DFT results

Calculations on substitutional Sb on Si site 1 (3 Ge and 1 Si neighbors) in layer 1 of the a-Ti₀.₅₀(Si,Ge)0.50/Si₀.₅Ge₀.₅ interface (sample 15) with HSE06 + SOC yield a segregation energy with respect to a bulk site of -1.26 eV and an electron barrier height shift of -0.379 eV. Calculations on Si hopping along C(for Si²⁺)-NH(for O)-Si⁴⁺ at a Si(001)/SiO2 interface, model A (across 19: Si-O-Si 144°) with HSE06 hybrid DFT yield an E_f (relative to the atom in c-Si) of 2.06 eV and a reaction energy of the hop of 1.42 eV. With HSE06 (our DFT code), we obtain for O2 on Zr(0001), with oxygen at 1/2 ML an O₂ dissociation barrier of 0.00 eV, an adsorption energy of dissociatively adsorbed O₂ of -11.1 eV and a work function of the surface before the arrival of O₂ of 4.05 eV. With a tunnelling model on HSE06 (our DFT code, unrelaxed), we obtain for substitutional Ga on Si site 2 (1 Ge and 3 Si neighbors) in layer 3 of the a-Ti₀.₅₀(Si,Ge)0.50/Si₀.₅Ge₀.₅ interface (sample 13) a base-10 logarithm of the contact resistivity in Ω·cm² of -9.13. Calculations on the Ru (112̄3) GB with B interstitials at sites 1 and 2 with PET-MAD (a learned potential) yield a GB segregation energy E_seg per defect of -2.09 eV, a specific grain-boundary energy of -0.799 J/m² and a grain boundary excess volume of 0.548 Å. Calculations on the Sn(CH₃)₂ + H₃Sn–Cl insertion reaction with ωB97M-V (Psi4) yield a prereactive complex binding energy of 31.40 kJ mol⁻¹, an energy of the insertion transition state relative to the free reactants of -16.25 kJ mol⁻¹ and a Δ_rE of -144.80 kJ mol⁻¹. Calculations on the tin dopant replacing silicon at film site 10, next to 6 Ti and 3 Si atoms, in sample 14 of an amorphous Ti₀.₅₀Si₀.₅₀ contact to silicon with r2SCAN (VASP, relaxed) yield a segregation energy with respect to a bulk site of 1.09 eV, an electron barrier height shift of -0.0209 eV and a volume change on adding the dopant of 5.48 Å³. Calculations on As migration along the O–Si⁴⁺–O path at a thick Si(001)/SiO₂ interface under +4.0% strain (model F, around site 27, Si–O–Si angles 159° and 179°) with r2SCAN (CP2K, on a learned potential's structure, spin orbit: False) yield an E_f (relative to the atom in c-Si) of 3.14 eV and a reaction energy of the hop of -1.32 eV.